Calculated properties

r2SCAN meta-GGA run on Na15Sn4 (I-43d) finished: colour CIELAB (L*) = 77, colour CIELAB (a*) = -3, colour CIELAB (b*) = 4, colour CIELAB (C*) = 5